First-principles data

crystal & symmetry & system & functional & largest screened d-shell local moment in the paramagnetic phase [Bohr magnetons] & largest instantaneous d-shell moment m$_{inst}$ [Bohr magnetons] & quasiparticle mass renormalization \\
\hline
AuCoBa$_2$N & P4/mmm, tetragonal & -0.5% biaxial strain parallel to (001) & PBEsol+DMFT & 1.114 & 1.811 & 2.874 \\